Computed values

With r2SCAN, we obtain for WAs<sub>2</sub> [Cmc2<sub>1</sub>, No. 36] an a-axis lattice constant of 3.299 Å, a unit-cell parameter b of 11.73 Å, a c lattice constant of 5.308 Å, a density of 10.79 g cm⁻³, a mean nearest-neighbor separation of 2.464 Å and a shortest interatomic distance d<sub>min</sub> of 2.401 Å.

Calculations on Sc<sub>5</sub>Pd<sub>4</sub>Al [P4/mmm, No. 123] with PBEsol (remark: without LO-TO splitting) yield an ω<sub>max</sub>(Γ) of 295 cm-1.

Calculations on a neutral Ca interstitial in Ca6AgGa5 [Cmmm] (36-atom cell) with PBEsol yield a density of states within about 0.4 eV of the Fermi energy of 0.504 states/eV per atom.

Calculations on a lead-on-germanium substitution (Pb<sub>Ge</sub>) (site 1 of 2) in La<sub>8</sub>Ge<sub>5</sub>Te [I-4, No. 82] (1 of 10 replaced) with AM05 yield a density of states within about 0.4 eV of the Fermi energy of 0.738 states/eV per atom.